DFT results

Q: What does r2SCAN on r2SCAN+rVV10 geometries give for a surface Hf atom (bonded to 5 O, and to O of the adsorbate; 1.9 Å below the adsorbate-free surface's top heavy atom) beside reacted EtOH (split into C2H5O (on Hf) and H (on O)) on clean a-HfO2 slab (coverage 0.84 per nm²) (remark: one small patch, and a learned potential made the glass; other products may be lower)?
A: The Bader charge of Hf (ground state) is 2.60 e and the Bader charge of Hf (with the core hole, counting its charge) is 2.74 e.